{"compound": "Rb6H4S", "space_group": "#63", "method": "r2SCAN+rVV10", "hole mass (along a) [m_e]": 1.2}
{"compound": "C4H2BrIN2", "space_group": "#62", "method": "r2SCAN + spin-orbit coupling", "valence spin splitting [meV]": 0.00, "valence spin splitting coefficient α [eV Å]": 0.00, "conduction spin splitting [meV]": 0.00, "conduction spin splitting coefficient α [eV Å]": 0.00}
{"compound": "RhGaGe", "space_group": "#216", "method": "r2SCAN", "wavelength (dip in reflectance) [nm]": 570, "reflectance (dip in reflectance) [%]": 43}
{"compound": "K3PO3Se", "space_group": "#11", "method": "r2SCAN", "hole mass (along b) [m_e]": 3.8, "hole mass (at 17° from c) [m_e]": 31}
{"compound": "MgIn3Bi2", "space_group": "I41/amd", "method": "r2SCAN+rVV10", "resistivity times mean free path along worst axis [×10⁻¹⁶ Ω m²]": 28.3}
{"compound": "C7H3Cl2NO4", "space_group": "#2", "method": "r2SCAN+rVV10", "formation energy [eV per atom]": -0.3}
{"compound": "Sr6PtCu", "space_group": "#163", "method": "r2SCAN", "formation energy [eV per atom]": -0.3}
{"compound": "MgIr6Al5", "space_group": "#71", "method": "r2SCAN", "mean Bader charge (Mg) [e]": 1.63, "mean Bader charge (Ir) [e]": -2.16, "mean Bader charge (Al) [e]": 2.27}
{"compound": "Nb3Au", "space_group": "P4/mmm", "method": "r2SCAN", "reflectance (450 nm) [%]": 57, "reflectance (550 nm) [%]": 59, "reflectance (633 nm) [%]": 58, "reflectance (650 nm) [%]": 60}
{"compound": "SrPtH2Cl8", "space_group": "#2", "method": "r2SCAN + spin-orbit coupling", "valence spin splitting [meV]": 0.00, "valence spin splitting coefficient α [eV Å]": 0.00, "conduction spin splitting [meV]": 0.00, "conduction spin splitting coefficient α [eV Å]": 0.00}
{"compound": "Rb7Th2P6Se21", "space_group": "#2", "method": "r2SCAN+rVV10", "electrons per atom (filled shells, Se 4p)": 4.6, "band centre from the valence band top (filled shells, Se 4p) [eV]": -2.07}
{"compound": "ZrTi3As2P2", "space_group": "#156", "method": "r2SCAN", "reflectance (450 nm) [%]": 45, "reflectance (550 nm) [%]": 48, "reflectance (633 nm) [%]": 52, "reflectance (650 nm) [%]": 52}
{"compound": "TiTa2O6", "space_group": "#12", "method": "r2SCAN", "mean spins with what they induce (Ti) [μB]": 0.80}
{"compound": "Ti2ON2", "space_group": "P1", "method": "r2SCAN", "distance to the next valence band [eV]": 0.09}
{"compound": "AuSbSe", "space_group": "#31", "method": "r2SCAN+rVV10", "unscreened plasma energy of free electrons [eV]": 2.82, "least unscreened plasma energy over polarisations [eV]": 2.34, "lowest plasmon [eV]": 16.42, "sunlight absorbed by an opaque piece [%]": 51, "daylight through a 10 nm film [%]": 27, "width of hyperbolic range [eV]": 0.00}
{"compound": "TeAt3", "space_group": "#12", "method": "r2SCAN shifted to the HSE06 gap + spin-orbit coupling", "calculated onset above band gap [eV]": 0.21, "onset of direct absorption at 10 per μm [eV]": 1.46, "direct absorption at 589 nm [per μm]": 52, "efficiency of an ideal solar cell 0.5 μm thick by direct absorption [%]": 26.9}
{"compound": "Ca3Cr3N5", "space_group": "#2", "method": "r2SCAN", "electrons per atom (filled shells, Cr 3d)": 4.6, "band centre from the Fermi level (filled shells, Cr 3d) [eV]": -3.03, "electrons per atom (filled shells, N 2p)": 4.4, "band centre from the Fermi level (filled shells, N 2p) [eV]": -4.53}
{"compound": "Li2HPO3·H2O", "space_group": "#14", "method": "r2SCAN+rVV10", "mean electron effective mass [electron masses]": 1.90}
{"compound": "WMoSe3S", "space_group": "#187", "method": "r2SCAN+rVV10 shifted to the HSE06 gap", "refractive index at 589 nm (across c)": 4.86, "refractive index at 589 nm (along c)": 3.31}
{"compound": "LiV3O6(TeO3)2", "space_group": "#2", "method": "r2SCAN", "hole mass (along [101]) [m_e]": 1.0, "hole mass (at 25° from [1−1−1]) [m_e]": 4.7, "hole mass (at 13° from the normal to the ac plane) [m_e]": 7.0}
{"compound": "MnNi2Cu", "space_group": "#119", "method": "r2SCAN", "mean Bader charge (Mn) [e]": 0.69, "mean Bader charge (Ni) [e]": -0.26, "mean Bader charge (Cu) [e]": -0.17}
{"compound": "HfTiFe", "space_group": "#74", "method": "r2SCAN", "states at the Fermi level [per eV per atom]": 0.47}
{"compound": "Ca3In12Ga", "space_group": "#123", "method": "r2SCAN", "nearest neighbours (In–Ga) [Å]": 3.22, "nearest neighbours (In–In) [Å]": 3.22, "nearest neighbours (Ca–In) [Å]": 3.29}
{"compound": "CrMnB2", "space_group": "#38", "method": "r2SCAN", "net magnetic moment [μB per atom]": 0.0}